Simulation summary

Compound	System	Method	Remark	Number of free electrons per dopant
InGaZnO4 (space group R3m) doped with 3.1×10²¹ cm⁻³ Nb on 25% of the Zn sites	gallium and zinc occupying different crystal layers, neutral dopant superlattice, r2SCAN cell parameters of the undoped host, SOC excluded	HSE06 on r²SCAN geometries	not checked against measurements; one dopant per cell can't show mixed charge states	1